{"formula": "rhombohedral BaBiAsB₂O₇", "sg": "R3", "xc": "DFT-PBEsol", "speed of sound (shear waves, polycrystal) [km s⁻¹]": 2.102, "Debye temperature from elastic constants [K]": 296.5}
{"formula": "hexagonal La₂YLuO₆", "sg": "P-6m2", "xc": "DFT-PBEsol", "speed of sound (shear waves, polycrystal) [km s⁻¹]": 2.675, "Debye temperature from elastic constants [K]": 330.0}
{"formula": "monoclinic Sr₂As₂O₂S₃", "sg": "C2/m", "xc": "DFT-PBEsol", "speed of sound (shear waves, polycrystal) [km s⁻¹]": 2.608, "Debye temperature from elastic constants [K]": 318.9}
{"formula": "rhombohedral ZrTi₃Fe₂Al₆", "sg": "R3m", "xc": "EAM (force field)", "remark": "doubtful: it relaxed to a cell whose proportions differ from the given one's by over 8%", "speed of sound (shear waves, polycrystal) [km s⁻¹]": 2.937, "Debye temperature from elastic constants [K]": 388.2}